{"compound": "Si32P4O74 supercell representing PSG with Si/P = 8", "system": "reaction Si-O + H2O → Si-OH + H-O of one molecule with one Si-O bond, averaged over 3 representative bonds", "method": "rev-vdW-DF2 on r2SCAN+rVV10 geometries", "remark": "the same calculation in r2SCAN+rVV10 missed its lab check on reaction energies; the glass is a bond-switching model; at some sites it includes a lasting rearrangement of the glass", "ΔE_rxn (vs. free molecule + empty glass, negative = favourable) [eV]": 0.36}